Simulation summary

Mg at the (11-22)[1-100] symmetric tilt grain boundary in hcp Ru, 1.06 solute atoms per nm² | RPBE (remark: the same calculation in r2SCAN missed its lab check) | energy change on moving the solute from its most stable bulk Ru site to the most stable segregation site (negative if bound): -0.46 eV